Computed values

a-SiO2 (4.1 OH/nm²), C atom (in a molecule with no bond to the surface; bonded to H, 2 C and Zr; one of 5 alike) of intact adsorbed ZrCp(NMe2)3, adsorbate coverage of 0.69 per nm² | r2SCAN ΔSCF on r2SCAN+rVV10 geometries (remark: not checked against measurements; one small patch, and a learned potential made the glass; the surface is metastable, as it has a lower form; at best metastable, as a reacted form is lower) | core-level C 1s binding-energy shift (relative to C bonded to H, 2 C and Zr in gaseous ZrCp(NMe2)3) 0.68 eV | initial-state part of the C 1s shift (relative to C bonded to H, 2 C and Zr in gaseous ZrCp(NMe2)3) 1.16 eV | final-state (screening) part of the C 1s shift (relative to C bonded to H, 2 C and Zr in gaseous ZrCp(NMe2)3) -0.48 eV